First-principles data

## bare amorphous Al2O3, one impact of a neutral 15 eV Ar atom, incident along the normal, aimed at a point 0.1 Å from the highest atom, which is O, on a line that passes 0.10 Å from O at the top and 1.49 Å from Al 0.5 Å below the top, slab at 0 K
r2SCAN molecular dynamics results
remark: one trajectory, not a mean; a learned potential made the glass
Ar projectile depth at deepest penetration (from the topmost host atom, positive downward): -0.46 Å
shortest distance reached between the projectile and any aluminum atom: 2.18 Å
shortest distance reached between the projectile and any oxygen atom: 1.78 Å

## initially bare TiN(100), after 5.6 exchanges per nm² of N for O, one impact of a neutral 25 eV Ar atom, incident along the normal, aimed at a point 0.1 Å from the highest Ti atom, on a line that passes 0.10 Å from Ti 0.2 Å below the top and 1.94 Å from N at the top, slab at 0 K
r2SCAN molecular dynamics results
remark: one trajectory, not a mean
Ar projectile depth at deepest penetration (from the topmost host atom, positive downward): -1.07 Å
shortest distance reached between the projectile and any nitrogen atom: 2.30 Å
shortest distance reached between the projectile and any oxygen atom: 2.43 Å
shortest distance reached between the projectile and any titanium atom: 1.52 Å
max. recoil energy (target Ti atoms): 13.98 eV
max. recoil energy (target N atoms): 2.96 eV

## (2×1)-O phase on Mo(110), with half a monolayer of O in threefold hollow sites, one impact of a neutral 25 eV Ar atom, normal incidence, aimed 0.1 Å from the middle of the widest gap between the top atoms, path passing 1.57 Å from Mo 0.1 Å below the top and 1.60 Å from Mo 0.1 Å below the top, slab at 0 K
r2SCAN molecular dynamics results
remark: one trajectory, not a mean
Ar projectile depth at deepest penetration (from the topmost host atom, positive downward): -0.12 Å
shortest distance reached between the projectile and any molybdenum atom: 1.81 Å
shortest distance reached between the projectile and any oxygen atom: 2.66 Å
max. recoil energy (target Mo atoms): 4.79 eV
max. recoil energy (target O atoms): 0.37 eV

## pristine copper (100) surface, one impact of a neutral 25 eV Ar atom, arriving at 90° to the surface plane, directed at a point 0.1 Å from the highest copper atom, line of approach 0.10 Å from top Cu and 1.69 Å from Cu 1.8 Å down from the top, target at 0 K
r2SCAN molecular dynamics results
remark: one trajectory, not a mean
Ar projectile depth at deepest penetration (from the topmost host atom, positive downward): -1.22 Å
shortest distance reached between the projectile and any copper atom: 1.38 Å
max. recoil energy (target Cu atoms): 18.98 eV